Crystal	Case	Functional	Remark	Formation energy (against H2(g)) [eV]	Change in adsorption energy from the clean surface (positive if weaker) [eV]
atomic H adsorbed on Si-terminated tetragonal WSi2(112) precovered with 12.1 Si per nm²	1.24 nm² cell	r²SCAN+rVV10//rev-vdW-DF2	the same calculation in rev-vdW-DF2 missed its lab check on clean surfaces; the surface itself rearranges	-0.42	0.27